DFT results

| Crystal | Space group | Case | experiment | Theory | Remark | Result |
|---|---|---|---|---|---|---|
| Sc3Cu4Si2(10-10) slab | P-62m | 5.5 Å thick film | - | vdW-DF2 | doubtful: it includes the strain energy of another functional's geometry | surface energy 1.4 J/m² |
| monoclinic FeAsO4 | P21/c | (001) surface, 11.0 Å film | - | GGA-PBEsol | not the ground state | largest spin moment on one atom 3.773 μB |
| SrCa2Au3 | P4/mmm | (101) surface, 10.3 Å film | - | GGA-PBEsol | - | work function 3.0 eV |
| InGa2Al3P6 | C2 | - | - | r²SCAN | - | hole mass (harmonic mean over directions) 0.303 m_e |
| Nb2AgF12 | - | sheet | - | r2SCAN+D3(BJ)-ATM | - | work function 8.6 eV |
| CoNiAl2 | P4/mmm | - | - | rVV10 | - | computed band gap 0.0 eV |
| TiCo | - | (001) film, about 8 Å thick, with iridium in place of the outermost cobalt | - | HSE12 | - | density of states within about 0.2 eV of the Fermi level 0.320 states/eV per atom |
| HfZrVS6 | - | chromium-for-vanadium substitution (Cr_V) in a sheet, on 1 of 4 sublattice sites | - | GGA-PBEsol | - | lattice constant a 6.035 Å; height between the outermost atoms 2.913 Å; mean distance from the doped site to its 6 nearest neighbours 2.404 Å; change in area per atom -0.003 % |
| Sb4S3Se3 | P2_1/m | neutral vacancy on the antimony sublattice (V_Sb) (next to 3 S and 3 Se), relative to the pure elements, supercell of 40 atoms | - | LDA | doubtful: it includes the strain energy of another functional's geometry | defect formation energy 3.1 eV |
| Ca2CdAsSb | Cmc2_1 | - | - | PET-MAD-S 1.6 (machine-learned potential) | - | bulk modulus 41 GPa |
| MoRh4Pt4 | I4/mmm | - | - | GGA-PBEsol | - | density of states within about 0.2 eV of the Fermi level 0.965 states/eV per atom; shear modulus (Hill average) 147.8 GPa; Young's modulus (Hill average) 380.2 GPa; elastic constant C11 509.8 GPa; elastic constant C12 154.9 GPa; elastic constant C13 226.5 GPa |
| molybdic oxide (MoO3) | P4/nmm | - | MoO3 (Pnma): density = 4.69 g/cm³ (298 K) | r²SCAN | - | density 4.213 g/cm³; mean distance to the nearest neighbour 1.798 Å; lattice constant a 5.261 Å; lattice constant c 4.099 Å; mean distance from Mo to its 5 nearest neighbours 1.854 Å |
| Y2RhPd | I4/mmm | - | - | HSE06 | - | computed band gap 0.0 eV |
| BaAuCu | P-6m2 | platinum-for-gold substitution (Pt_Au), on 1 of 8 sublattice sites | - | PET-OMat-S (machine-learned potential) | - | substitution energy 0.0 eV |
| RuRh7Pt4 | P-3m1 | - | - | rMS-RPBEl | - | density of states within about 0.4 eV of the Fermi level 1.384 states/eV per atom |
| FrNa2SbS4 | I-42m | phosphorus-for-antimony substitution (P_Sb), on 1 of 4 sublattice sites | - | r²SCAN | - | lattice constant a 7.317 Å; lattice constant c 9.031 Å; mean distance from the doped site to its 4 nearest neighbours 2.060 Å; change in volume per atom -2.139 % |
| Nb3TeCl7 | P-3m1 | sheet, 1 layer | - | HSE06+D3(BJ) | - | mean electron mass 2.15 electron masses |
| Cs2KMoBr4Cl2 | I4/mmm | - | - | optPBE-vdW | - | energy of formation -1.7 eV per atom |
| PbCdSe2 | C2/m | indium-for-lead substitution (In_Pb) (site 1 of 2), on 1 of 12 sublattice sites | - | GGA-PBEsol | - | substitution energy 0.4 eV |
| CaMgSc4O8 | R3m | Bi substituting for Ca, 1 in 4 | - | r²SCAN | - | substitution energy 7.6 eV |
| SrAg2AlSe4(001) slab | I222 | 3.9 Å thick film | - | SG4 | - | work function 5.3 eV |
| Hf3ZrC2N2(010) slab | C2/m | 4.9 Å thick film | - | LDA | - | density of states within about 0.2 eV of the Fermi level 0.425 states/eV per atom |
| sodium hexachlorozirconate(IV) (Na2ZrCl6) | R-3 | sheet, number of layers: 1 | - | r2SCAN+D3(BJ) | - | cleavage energy 0.2 J/m² |
| TaPd5Al4(110) slab | P4/mmm | 6.3 Å thick film | - | optPBE-vdW | doubtful: it includes the strain energy of another functional's geometry | surface energy 1.4 J/m² |
| Pb8S5Se3 | P-1 | iodine-for-selenium substitution (I_Se) (site 1 of 2), on 1 of 6 sublattice sites | - | HSE06 | - | computed widest gap near the Fermi level 0.818 eV; computed gap between filled and empty levels 0.000 eV |
| NaFeSe2O8 | C2/m | H substituting for O (site 3 of 3), 1 in 24 | - | HSE06 | - | computed widest gap near the Fermi level 1.917 eV; computed gap between filled and empty levels 0.360 eV; net spin moment of the cell 14 μB; largest spin moment on one atom 4.185 μB |
| L12 ZrAl3 | Pm-3m | neutral Zr vacancy, 32-atom cell | - | MS2 | - | density of states within about 0.4 eV of the Fermi level 0.332 states/eV per atom |
| LiCeCu2P2(11-20) slab | P-3m1 | 5.9 Å thick film | - | MACE-MPA-0 (machine-learned potential) | - | surface energy 1.1 J/m² |
| FeCo3Ga4 | P4/mmm | - | - | r²SCAN | doubtful | lattice constant a 2.833 Å; lattice constant c 11.94 Å |
| CaY3Bi4(010) slab | P2/c | 8.8 Å thick film | - | GGA-PBEsol | - | surface energy 0.8 J/m² |
| Sr2Zn3(110) slab | Cmce | 7.4 Å thick film | - | LDA | - | computed band gap 0.0 eV |
| Ag2HgSiSe2Te2 | C2 | neutral copper at an interstitial site (Cu_i), 32-atom supercell | - | r²SCAN | - | computed widest gap near the Fermi level 0.378 eV; computed gap between filled and empty levels 0.000 eV |